DFT results

## tetragonal Mg-Zr-In compound MgZr5In4 [P4/mmm]
r2SCAN results
bulk modulus under hydrostatic loading: 90.2 GPa

## orthorhombic Ba-Pd-Pt-In compound Ba2PdPtIn4 [Amm2]
r2SCAN results
remark: metallic, and in good metals electrons carry most of the heat
Wiedemann–Franz electronic thermal conductivity at 300 K: 24 W m-1 K-1
B/G ratio: 2.06
longitudinal sound velocity: 3.15 km/s
transverse sound velocity: 1.71 km/s
vm: 1.91 km/s
Debye characteristic temperature: 189 K
lower limit of lattice thermal conductivity: 0.40 W m-1 K-1

## tetragonal AuRb5O2S [P4/mmm]
r2SCAN+rVV10 results
energy above hull (E_hull): 20 meV per atom
cohesive energy (E_coh): 3.01 eV/atom
ρ: 4.11 g/cm^3
E_form (SOC): -1.152 eV/atom

## monoclinic thallium manganese titanium sulfide Tl2Mn2TiS6 [C2/m]
r2SCAN results
electric field gradient (EFG) Vzz at titanium nuclei: -0.58 ×10²¹ V/m²
EFG asymmetry parameter η at the Ti site: 0.41
modulus of the titanium nuclear quadrupole coupling e²Qq/h: 3.46 MHz
frequency of the uppermost Ti NQR line: 0.729 MHz

## SrPtAl11 [C2/m]
r2SCAN results
Sr 4d contribution to N(EF) in states per eV per Sr atom: 0.30
Pt 5d contribution to N(EF) in states per eV per Pt atom: 0.21
Al 3p contribution to N(EF) in states per eV per Al atom: 0.23

## BiFePaO5 [C2/c]
r2SCAN+U results
absolute local spin moment on Fe including SOC: 3.27 μB

## C6H11NO3S [C2]
r2SCAN+rVV10 results
energy above hull (E_hull): 159 meV per atom
cohesive energy (E_coh): 4.41 eV/atom
ρ: 1.45 g/cm^3

## tetragonal cerium plutonium oxide CePu4O10 [I4/mmm]
HSE06 results
theoretical smallest direct gap: 2.80 eV

## rhombohedral Sc-Ru-Pd-Cu compound Sc4Ru2PdCu [R-3m]
r2SCAN results
electric field gradient (EFG) Vzz at ruthenium nuclei: -0.42 ×10²¹ V/m²
EFG asymmetry parameter η at the Ru site: 0.00
modulus of the ruthenium nuclear quadrupole coupling e²Qq/h: 4.71 MHz
frequency of the uppermost Ru NQR line: 1.41 MHz
electric field gradient (EFG) Vzz at palladium nuclei: -0.47 ×10²¹ V/m²
EFG asymmetry parameter η at the Pd site: 0.00

## monoclinic OsBr2Cl6 [P2_1/c]
r2SCAN+rVV10 shifted to the HSE06 gap results
RI (long-wavelength limit): 2.38
electronic dielectric constant: 5.67
n at 589 nm: 2.50
optical anisotropy Δn in the long-wavelength limit: 0.645
birefringence value (Δn) at λ = 589 nm: 0.421
direct optical absorption onset E_onset at 1 μm⁻¹: 1.78 eV

## monoclinic Sn2Cd2As3P [C2]
GW (G0W0@HSE06) results
theoretical smallest direct gap: 0.59 eV
Z factor at the valence band edge: 0.75
quasi-particle pole strength at the conduction band bottom: 0.77
theoretical Eg^SOC: 0.54 eV
theoretical direct band gap with SOC: 0.54 eV

## monoclinic Au-Al compound Au3Al [C2/m]
r2SCAN results
formation energy from the elements: -0.22 eV/atom